SevenNet-l3i5 (machine-learned potential) run on In2Ti2O7 (space group C2/m), -2% isotropic strain within the (001) plane finished: volume = 13.9 Å³/atom
PBEsol run on Ba4Pd4Li3CuZn4 (space group R3m) finished: energy of formation = -0.37 eV/atom
AM05 run on Re2Co2Pd2GaAl (space group P-4m2) finished: net moment = 0.38 μB/atom
PET-OMAD-S (machine-learned potential) run on In2GaPAs2 (space group Pm) finished: energy of formation = -0.22 eV/atom
r2SCAN run on SrPtGa2Si (space group I4mm), at 10 GPa finished: lattice constant a = 4.152 Å, lattice constant c = 10.45 Å, density = 8.298 g/cm³, mean distance to the nearest neighbour = 2.553 Å
mBJ run on 8H-silicon carbide finished: hole mass (harmonic mean over directions) = 0.628 m_e; vs measured: SiC (alpha, wurtzite, P63mc): hole mass 1 m_e (300 K)
PBEsol run on Nb3Co8Pt (space group P3m1), at 12 GPa finished: density of states within about 0.4 eV of the Fermi level = 1.248 states/eV per atom, spin polarisation near the Fermi level = -4.91 %, largest spin moment on one atom = 0.507 μB
LDA run on VWGe4 (space group C2/m), -2.4% biaxial (100) strain at constant perpendicular cell length finished: calculated band gap = 0.00 eV